Formula	System	Method	Remark	Result
the gas-phase reaction cyclo[C(C(CH2)(CH3))CHCHC(CH3)CHCH] → cyclo[C(C(CH2)(CH3))CHCHC(CH2)CHCH] + H	-	optB88-vdW//PBE0-D3(BJ)	not checked against measurements	ΔrH(298 K) 356.1 kJ/mol
reaction of Zn(CH3)2 with HCOOH to form Zn(HCOO)(CH3) and CH4 in the gas phase	-	CCSD(T)//ωB97X-D3(BJ)	-	ΔrH(298 K) -127.0 kJ/mol
the gas-phase ligand exchange GeCl4 + Al(C2H5)3 → GeCl3CH2CH3 + Al(C2H5)2Cl	-	PBE0-D3(BJ)//ωB97X-D3(BJ)	not checked against measurements	ΔrH(298 K) -137.2 kJ/mol
gas-phase reaction Al(C2H5)2Cl → Al(C2H5) + CH3CH2Cl	-	r2SCAN-D4//PBE0-D3(BJ)	not checked against measurements	ΔrH(298 K) 344.3 kJ/mol
the gas-phase reaction RuO3 → RuO2 + O	-	ωB97M(2)//PBE0-D3(BJ)	not checked against measurements	ΔrH(298 K) 447.0 kJ/mol
gas-phase reaction Rh(CH2CHCH2)(CO)2 → Rh(CH2CHCH2)(CO) + CO	-	CCSD(T)//PBE0-D3(BJ)	not checked against measurements	ΔrH(298 K) 184.4 kJ/mol
gas-phase SiH2Cl2 activation by RhH(CO)3 through oxidative addition to yield RhH(SiH2Cl)Cl(CO)3	-	r2SCAN-D4//ωB97X-D3(BJ)	the same calculation in ωB97M-V missed its lab check on transition metals' reaction enthalpies	ΔrH(298 K) 2.8 kJ/mol
gas-phase reaction TaCl5 → TaCl4 + Cl	-	CCSD(T)//PBE0-D3(BJ)	-	ΔrH(298 K) 346.9 kJ/mol
gas-phase abstraction Cu(iPr-amd) + CH3 → Cu(CH3CH(CH3)NC(CH3)NC(CH3)CH3) + CH4	iPr-amd: N,N'-diisopropylacetamidinate	ωB97M-V//ωB97X-D3(BJ)	this method missed its lab check on transition metals' reaction enthalpies	ΔrH(298 K) -95.7 kJ/mol; ΔG_rxn (100 °C, 1 bar) -91.4 kJ/mol; ΔG_rxn (200 °C, 1 bar) -90.6 kJ/mol; ΔG_rxn (300 °C, 1 bar) -89.9 kJ/mol; ΔG_rxn (400 °C, 1 bar) -89.1 kJ/mol
the gas-phase reaction Al(CH3CH(CH3)O)(CH3)2 + Si(O)(OSiH3)3 → Al(CH3CH(CH3)O)(CH2)(CH3) + Si(OH)(OSiH3)3	second reactant: a molecular model of a non-bridging oxygen, which is an Si-O radical; surface modeled: silica	ωB97M-V//ωB97X-D3(BJ)	not checked against measurements; the pair has a much lower bound form, so the molecule may stay on the site instead	ΔrH(298 K) -93.1 kJ/mol; ΔG_rxn (100 °C, 1 bar) -89.0 kJ/mol; ΔG_rxn (200 °C, 1 bar) -88.8 kJ/mol; ΔG_rxn (300 °C, 1 bar) -88.9 kJ/mol; ΔG_rxn (400 °C, 1 bar) -89.2 kJ/mol
gas-phase reaction SnH3Cl → SnH2 + HCl	-	CCSD(T)//PBE0-D3(BJ)	not checked against measurements	ΔH_rxn at 298 K 154.0 kJ/mol
the gas-phase protolysis Ni(CH2CHCH2)Cp + HCl → NiCpCl + CH3CHCH2	-	PW6B95-D3(BJ)//ωB97X-D3(BJ)	the same calculation in ωB97M-V missed its lab check on transition metals' reaction enthalpies	ΔrH(298 K) -78.1 kJ/mol
gas-phase reaction SnCl4 + NH3 → SnCl3(NH2) + HCl	-	r2SCAN-D4//PBE0-D3(BJ)	not checked against measurements	ΔH_rxn at 298 K 68.4 kJ/mol
gas-phase reaction Co(acac)(C2H4)2 + NH3 → Co(NH2)(C2H4)2 + Hacac	acac: acetylacetonato	PBE0-D3(BJ)	not checked against measurements; a ground state's spin is unsure	ΔH_rxn at 298 K 116.8 kJ/mol; reaction entropy at a temperature of 298 K and a pressure of 1 bar 45 J/(mol K)
the gas-phase reaction CoCp(chd) + H2 → CoH(chd) + CpH	chd: 1,3-cyclohexadiene	PBE0-D3(BJ)	not checked against measurements	ΔH_rxn at 298 K 182.3 kJ/mol; reaction entropy at a temperature of 298 K and a pressure of 1 bar 84 J/(mol K)
gas-phase reaction GaH2(NiPr2) → GaH3 + iPrN=CMe2	-	r2SCAN-D4//PBE0-D3(BJ)	not checked against measurements	ΔH_rxn at 298 K 117.5 kJ/mol
gas-phase conversion of YCl3 to Y(SiH3)Cl2 via silylation by Si2H6 with release of SiH3Cl	-	PW6B95-D3(BJ)//ωB97X-D3(BJ)	not checked against measurements	ΔrH(298 K) 140.2 kJ/mol
gas-phase reaction Al(CH3CH(CH3)O)(C2H5)2 → Al(CH3CH(CH3)O)(C2H5)(CH2) + CH3	-	ωB97M(2)//PBE0-D3(BJ)	not checked against measurements	ΔrH(298 K) 349.3 kJ/mol
gas-phase ligand exchange between NbBr5 and BH3 to form NbHBr4 and BH2Br	-	PBE0-D3(BJ)//ωB97X-D3(BJ)	not checked against measurements	ΔrH(298 K) 5.3 kJ/mol
gas-phase reaction NbCp(CO)4 → NbCp(CO)3 + CO	-	ωB97M-V//PBE0-D3(BJ)	not checked against measurements; unsure, as CCSD(T) disagrees; a ground state's spin is unsure	ΔrH(298 K) 162.9 kJ/mol
gas-phase reaction Al(iPr-amd)(CH3)2 → Al(CH3)2 + iPr-amd	iPr-amd: N,N'-diisopropylacetamidinate	rev-vdW-DF2//PBE0-D3(BJ)	not checked against measurements	ΔrH(298 K) 475.7 kJ/mol
reaction of RhCl(PF3)2 with HI to form RhI(PF3)2 and HCl in the gas phase	-	PW6B95-D3(BJ)//ωB97X-D3(BJ)	the same calculation in ωB97M-V missed its lab check on transition metals' reaction enthalpies	ΔrH(298 K) -36.6 kJ/mol
bimolecular gas-phase addition step BH3 + WO2Cl2 → WH(O)(BH2O)Cl2	-	CCSD(T)//ωB97X-D3(BJ)	not checked against measurements	ΔrH(298 K) -82.4 kJ/mol
gas-phase reaction Al(Me-amd)(CH3)2 → Al(CH3NC(CH3)NCH2)(CH3)2 + H	Me-amd: N,N'-dimethylacetamidinate	r2SCAN+rVV10//PBE0-D3(BJ)	not checked against measurements	ΔrH(298 K) 341.9 kJ/mol